Computed values

r2SCAN+D3(BJ) gives SeS2 [P-3m1] a density of 3.768 g/cm³, a mean distance to the nearest neighbour of 2.512 Å, a lattice constant a of 3.538 Å, a lattice constant c of 5.818 Å and a shortest distance from Se to another atom of 2.512 Å.
rVV10 gives monoclinic C13H10P4O5 [#5] an electron effective mass of 2.68 m_e.